{"compound": "Hf6Lu8O23", "space_group": "P1", "method": "r2SCAN", "magnetic moment [μB/atom]": 0.00}